DFT results

crystal	space group	case	theory	remark	result
pristine ruthenium (0001) substrate	-	C atom (in C10H24N3W; bonded to 3 H and C; one of 6 alike) of reacted W(NtBu)2(NMe2)2 (split into C10H24N3W (on Ru) and C2H6N (on Ru)), adsorption density 0.63 nm⁻²	r2SCAN on r2SCAN+rVV10 geometries	other products may be lower; a charge-transfer final state, so the main line may lie higher	Bader charge of C (with the core hole, counting its charge) -1.10 e; adsorbate's gain of Bader electrons with the core hole (which overstates the charge transfer) 0.65
clean α-Al₂O₃(0001)	-	C atom (bonded to H and 2 C, and to Al of the surface; one of 2 alike) of intact adsorbed MgCp2, adsorption density 0.73 nm⁻²	r2SCAN on r2SCAN+rVV10 geometries	partly dissociated, with a bond stretched by over 18%	Bader charge of C (ground state) -0.47 e; Bader charge of C (with the core hole, counting its charge) -1.41 e; adsorbate's gain of Bader electrons with the core hole (which overstates the charge transfer) 0.13; range of the initial-state C 1s shifts over the like atoms (highest less lowest) 0.09 eV
AuAl₂ intermetallic	Fm3̄m	C bound to the Al vacancy, C environment: 4 Al + 1 Au, off-lattice host Au	r2SCAN	-	Bader charge of C -2.43 e; Bader volume of C 20.0 Å³
(101) surface of α-cristobalite SiO₂ with a single-silanol density of 4.9 nm⁻²	-	C atom (in C7H19HfN2O; bonded to 3 H and O) of the adsorbed product of the step O-Hf(NEtMe)3* + MeOH → O-Hf(NEtMe)2(OMe)* + HNEtMe (earlier: Hf(NEtMe)4 binds at O-H and loses NEtMe as HNEtMe), adsorption density 0.61 nm⁻²	r2SCAN on r2SCAN+rVV10 geometries	the product may have lower forms	Bader charge of C (ground state) 0.52 e; Bader charge of C (with the core hole, counting its charge) -0.57 e; adsorbate's gain of Bader electrons with the core hole (which overstates the charge transfer) 0.08